formula & symmetry & case & theory & remark & Fermi-contact hyperfine coupling a for silicon-29 [MHz] & ²⁹Si anisotropic HFCC A$_{aniso}$ (A∥ = A$_{iso}$ + 2A_aniso) [MHz] \\
\hline
silicon & - & boron-platinum pair (B$_\text{Si}$–Pt$_\text{Si}$), charge 0, spin 1/2, about C3v symmetry, nucleus: Si with 3 Si at 2.37 to 2.39 Å and 1 Pt at 2.38 Å, 3.9 Å from the atom with the most spin, mean of 3 alike & HSE06 hybrid DFT & the isotropic part lacks core polarization & -13.3 & -2.95 \\
4H-silicon carbide & - & boron-oxygen pair (B$_\text{C}$–O$_\text{i}$), 4H polytype, charge 0, spin 1/2, on the hexagonal site of C, about Cs symmetry, nucleus: Si with 3 C at 1.87 to 1.89 Å and 1 B at 1.89 Å, 1.89 Å from the atom with the most spin, mean of 2 alike & r2SCAN on HSE06 geometries & this charge is never the stable one; the isotropic part lacks core polarization & 22.4 & 1.17 \\
β-silicon nitride & P6$_3$/m, no. 176 & interstitial platinum atom (Pt$_\text{i}$), charge +1, spin 1/2, about Ci symmetry, nucleus: Si with 4 N at 1.71 to 1.77 Å, 2.8 Å from the atom with the most spin, mean of 2 alike & DD-PBE0 on HSE06 geometries & the isotropic part lacks core polarization & 4.27 & -0.50 \\
quartz (silica) & P3$_2$21, no. 154 & aluminum-fluorine pair (Al$_\text{Si}$–F$_\text{O}$), charge -1, spin 1/2, about C1 symmetry, nucleus: Si with 3 O at 1.63 to 1.65 Å, with the most spin & r2SCAN on HSE06 geometries & this charge is never the stable one; the isotropic part lacks core polarization & -1226 & -50.0 \\
disilicon dinitride oxide & Cmc2$_1$, no. 36 & carbon-hydrogen pair (C$_\text{N}$–H$_\text{i}$), charge -1, spin 1/2, about C1 symmetry, nucleus: Si with 1 O at 1.64 Å, 2 N at 1.73 to 1.74 Å and 1 C at 1.78 Å, 2.44 Å from the atom with the most spin & PBEsol on HSE06 geometries & this charge is never the stable one; the isotropic part lacks core polarization & -7.12 & -3.94 \\
zinc blende SiGe & F$\bar{4}$3m, no. 216 & phosphorus-vacancy pair (P$_\text{Ge}$–Va$_\text{Si}$), an ordered alloy, charge -1, spin 1, about C3v symmetry, nucleus: Si with 4 Ge at 2.40 to 2.43 Å, 2.43 Å from the atom with the most spin, mean of 6 alike & r2SCAN on HSE06 geometries & the ground state is unsure; the isotropic part lacks core polarization & -18.5 & -3.16 \\